Computed values

Formula, Symmetry, Case, Theory, Remark, Result
AlN, P63mc, "N vacancy at the threading mixed (a+c) dislocation, Burgers vector 1/3⟨11-23⟩, line along [0001], glide plane (1-100), lowest core structure found, one defect per 10.0 Å of line", HSE06 on r²SCAN geometries, the same calculation in r2SCAN missed its lab check in Si; may not be converged with the cell's size, binding energy to the dislocation in charge state +1 (positive = attractive) 2.66 eV; binding energy to the dislocation in charge state +3 (positive = attractive) 4.94 eV; binding energy to the dislocation in charge state +2 (positive = attractive) 3.75 eV; binding energy to the dislocation in charge state -1 (positive = attractive) 4.56 eV; binding energy to the dislocation in charge state -2 (positive = attractive) 6.08 eV
InGaZnO4 in a low-density amorphous state at 4.75 g/cm³, -, "Zn atom (bonded to 4 O; 3.09 Å from the defect) at interstitial H (charge -1; as H on metal; nearest metals In at 1.8 Å, Ga at 3.0 Å, Ga at 3.0 Å, In at 3.0 Å and Zn at 3.1 Å)", r²SCAN, such values missed their lab check; a learned potential made the glass; usually not the lowest form at this charge, nuclear quadrupole coupling constant C_Q of ⁶⁷Zn 40.5 MHz; electric field gradient asymmetry parameter 0.56
silicon, -, "divacancy (V2), charge +1, spin 1/2, about C2h symmetry, nucleus: Si with 4 Si at 2.35 to 2.38 Å, 3.81 Å from the atom with the most spin, mean of 4 alike", r²SCAN on HSE06 geometries, the ground state is unsure; not the lowest state that a search found, N↑ − N↓ in the atom's Voronoi cell 0.016 electrons
low-cristobalite SiO2(101) with 4.9 single silanol groups per square nanometre, -, "reaction B-O-H* + Hf(NMe2)4 → B-O-Hf(NMe2)3* + HNMe2 (next cycle's ligand exchange; following O-H* + BCl3 → O-BCl2* + HCl and then O-BCl2* + H2O → O-BCl(OH)* + HCl and then O-BCl(OH)* + H2O → O-B(OH)2* + HCl; the grafted B is bonded to one O of the surface), 1.63 nm² surface cell", ωB97M-V//r²SCAN+rVV10, not checked against measurements, "adsorption energy of the reactant before it reacts (negative values mean binding) -2.05 eV; energy change on going from the separated reactants to the separated products -1.21 eV; reaction energy ΔE, separated reactants → separated products, at the most favorable site found -1.49 eV; reaction energy to the adsorbed product state, referenced to the separated reactants, before desorption -2.81 eV; energy cost of desorbing the gaseous product from the surface 1.61 eV"
atomic F adsorbed on Mo(110), -, -, rev-vdW-DF2, -, smallest bond length between F of the adsorbate and Mo of the surface 2.14 Å
beta-Ga2O3, C2/m, "vacancy of Ga, on the Ga site with 4 O neighbours at a mean 1.84 Å, net spin 2 μB at charge +1 and 1 μB at charge 0", HSE06, the same atoms are lower as another defect; one charge is never the lowest (negative U); the host also self-traps holes; such energies were too low in their lab check, "vertical transition energy for radiative hole capture, initial charge state 0 0.39 eV; vertical optical ionization energy, hole to the valence band, initial charge state +1 3.07 eV"
a-ZrO2/a-Al2O3 interface with a nearby oxygen vacancy, -, "distance to interface 1 = 5.7 Å, in a-ZrO2, Zr coordination number 3", TASK, one site in one model; a lower structure may be missing; the same calculation in HSE06 missed its lab check, "effective correlation energy U (negative for negative-U behavior), charge state +1 0.11 eV"
bare (110)-oriented tantalum surface, -, "ordered monolayer of the phosphonic acid C8H19O3P (R-PO(OH)2 → RPO3H* + ½ H2, R = octyl)", optB88-vdW on rev-vdW-DF2 geometries, "not checked against measurements; a small difference, which magnifies errors", "ΔE per added molecule (3.72 → 4.35 molecules/nm², ΔE < 0 favorable) -4.9 eV; ΔE per added molecule (4.35 → 5.21 molecules/nm², ΔE < 0 favorable) -2.8 eV"
interface model of orthorhombic Hf0.5Zr0.5O2(100) on a-SiO2, -, Zr atom (bonded to 7 O at 2.03 to 2.26 Å; 6.3 Å into the orthorhombic Hf0.5Zr0.5O2 from the interface) in a stack, HSE06 ΔSCF, atoms' shifts narrowly missed their lab check; one small model of the interface; the alloy is an ordered stand-in, Zr 3d XPS chemical shift referenced to the mean line in the interior of the orthorhombic Hf0.5Zr0.5O2 0.07 eV
ferroelectric orthorhombic hafnia, -, "oxygen divacancy, charge +1, spin 1/2, on the O site with 3 Hf at a mean 2.10 Å and the O site with 4 Hf at a mean 2.18 Å, about C1 symmetry, nucleus: O with 4 Hf at 2.12 to 2.29 Å, 2.12 Å from the atom with the most spin", DD-PBE0 on HSE06 geometries, the electron may be partly the host's own, ¹⁷O A_iso -9.91 MHz; uniaxial hyperfine constant b of the oxygen-17 nucleus (A∥ = a + 2b) -1.75 MHz; electric quadrupole interaction constant eQV_zz/h of O-17 -1.17 MHz; N↑ − N↓ in the atom's Voronoi cell 0.011 electrons
180° wall between polar domains on the (21-30) plane of wurtzite Zn0.667Mg0.333O, -, "IDB* structure, kink-kink separation 2.5 cells, kink-mediated wall motion using the existing kinks, one random occupation of 216 sites", LDA on r²SCAN+rVV10 geometries, not checked against measurements, domain wall formation energy per unit area 197 mJ/m²
β-Si3N4, P63/m, "Mg on Si's site next to interstitial H, charge -1, C1 symmetry, local vibrational mode: the 2nd highest of 3 found about its light atoms, a bend or wag of H across its bond to N", r²SCAN, further local modes may be missing, harmonic wavenumber 1378 cm^-1; harmonic frequency ω with nitrogen-15 substituted for one nitrogen-14 atom at a distance of 1.04 Å from the defect's hydrogen 1374 cm^-1
amorphous indium zinc oxide with an atomic In:Zn ratio of 2:1, -, "H atom (neighbours In at 1.85 Å (which has 4 O), In at 1.88 Å (4 O); nearest O at 2.57 and 2.59 Å) at an O vacancy holding two H (charge +1; as two H on metals; the missing O was bonded to 3 In and 1 Zn; nearest metals In at 2.2 Å, In at 2.2 Å, In at 2.5 Å, Zn at 2.6 Å and In at 3.3 Å)", r²SCAN, a learned potential made the glass; the structure isn't a minimum in HSE06; this form is never the stable one in HSE06, s-channel spin population in the atom's projector augmented-wave sphere 0.014 electrons
"hydroxylated α-Al2O3(0001) with 15.3 × 10¹⁴ bridging OH cm⁻², after replacing 0.7 × 10¹⁴ OH cm⁻² by Br", -, 1.37 nm² surface cell, r²SCAN+rVV10, from a provisional projection, "ICOHP(Br-Al), mean for added Br bonded to 1 Al -2.37 eV; ICOBI-derived mean bond order of Br–Al bonds formed by added Br having 1 Al in the first coordination shell 0.34"
amorphous Al2O3 on amorphous InGa3Zn2O8, -, "model's 4 O atoms bonded to one Al, one Ga and one Zn in the amorphous InGa3Zn2O8 in a stack", PBEsol on HSE06 geometries, atoms' shifts narrowly missed their lab check; one small model of the interface, "avg. initial-state O 1s CLS vs. mean BE in the a-InGa3Zn2O8 interior -0.45 eV; minimum O 1s binding-energy shift in the initial-state approximation, referenced to the mean line inside the amorphous InGa3Zn2O8 layer -0.71 eV; highest O 1s core-level BE shift excluding final-state effects, referenced to the mean line inside the amorphous InGa3Zn2O8 -0.19 eV"
SiGe (F-43m) with B on 6.25% of the Ge sites (1.5×10²¹ cm⁻³), -, "ordered alloy, periodic array of neutral dopants, at the undoped r2SCAN lattice, no spin-orbit coupling", LAK on r²SCAN geometries, not checked against measurements, energy of the L valley above the CBM (undoped) 0.450 eV; doping-induced change in the conduction valley offset E_L − E_c -0.021 eV
Co(acac)2 adsorbed on Al/Co-terminated CoAl(110), -, acac: acetylacetonate, detailed balance with unit sticking on optB88-vdW//rev-vdW-DF2, the same calculation in rev-vdW-DF2 missed its lab check on binding energies, log10(k_d/s⁻¹) for desorption at 200 °C -5.3; log10(k_d/s⁻¹) for desorption at 300 °C -0.5; log10(k_d/s⁻¹) for desorption at 400 °C 2.8
the gas-phase ion-pair formation e⁻ + GaMe2(tBu) → GaMe(tBu)⁺ + CH3⁻ + e⁻, -, -, B2GP-PLYP-D3(BJ)//ωB97X-D3(BJ), not checked against measurements, thermodynamic threshold energy at 0 K 8.87 eV
amorphous In-Ga-Zn oxide (In:Ga:Zn = 2:2:1), -, "O atom (of a hydroxyl; neighbours Ga at 1.99 Å (which has 4 O), In at 2.24 Å (6 O), In at 2.25 Å (6 O); H at 0.988 Å; 0.99 Å from the defect) at interstitial H (charge +1; as a hydroxyl; nearest metals In at 2.6 Å, Ga at 2.6 Å, In at 2.7 Å, Ga at 2.7 Å and Ga at 3.0 Å)", r²SCAN ΔSCF, "a learned potential made the glass; without the cell's charged background, about 0.2 eV higher per unit of positive charge", O 1s binding energy relative to the average for oxygen in the defect-free film 2.24 eV
"W (110), bare", -, "reaction MoCp2H2 → MoH(C5H5)2* + H* (MoCp2H2 = bis(cyclopentadienyl)dihydridomolybdenum) at a full inhibitor layer of acetic acid (bound by AcOH → C2H3O2* + ½ H2; 7.4 per nm²), less one molecule per cell,, in-plane cell area 1.48 nm², pressure of the gas 10 Pa", transition-state theory on r²SCAN+rVV10, "not checked against measurements; from a constrained structure, not a true saddle; its electronic state is in doubt; the final products' energy is unknown; the inhibitors move aside, over an unknown barrier; with estimated vibrations", "base-10 logarithm of the per-site net rate in s⁻¹ at 150 °C, assuming no competing reactions -35.1; base-10 logarithm of the per-site net rate in s⁻¹ at 250 °C, assuming no competing reactions -28.6; base-10 logarithm of the per-site net rate in s⁻¹ at 350 °C, assuming no competing reactions -24.1"
Ni3Si2, Cmcm, -, rev-vdW-DF2, not checked against measurements, temperature-dependent free energy of formation evaluated at 200 °C in the harmonic approximation -0.515 eV/atom; temperature-dependent free energy of formation evaluated at 300 °C in the harmonic approximation -0.518 eV/atom; temperature-dependent free energy of formation evaluated at 400 °C in the harmonic approximation -0.520 eV/atom
the reaction Ti(N(CH3)2)* → Ti(CH3NCH2)* + H* on Si/Ti-terminated C54-TiSi2(131) (axes a < b < c), -, -, harmonic transition-state theory on RPBE//rev-vdW-DF2, "the barrier may be too low, as DFT didn't follow the whole path", "log10(k_f/s⁻¹) at 200 °C 7.2; log10(k_f/s⁻¹) at 300 °C 8.1; log10(k_f/s⁻¹) at 400 °C 8.8; log₁₀(k_−1/s⁻¹), reverse step, per site with θ = 1 for each reacting adsorbate, T = 300 °C 9.5"
a (111) superlattice of perovskite SrTiO3 and SrSnO3, -, "3 and 1 cation planes in turn, stress-free, space group C2/m, pseudocubic axes a ≤ b ≤ c", LDA, not checked against measurements; its symmetry isn't settled, unit cell parameter a 3.877 Å; cell length b 3.900 Å; lattice parameter c 3.900 Å; formula-unit volume 58.96 Å^3; average inter-octahedral bond angle at the shared anions 166.2 °; largest cell-angle deviation Δθ_max from 90° 0.4 °
Si-Si cleavage reaction between F⁻(aq) and the SiH2(OH)-SiH2OH cluster model of silicon, -, "with 3 extra explicit water molecules and 1 M etchant, via an associative route", LC-ωPBE-D3(BJ)/SMD//B3LYP-D4, "this method missed its lab check; in ωB97M-V/SMD it lies below a neighboring minimum, so is no barrier from that side", "TS3 free energy referenced to the free reactants (H transfer, 25 °C) 72.7 kJ/mol"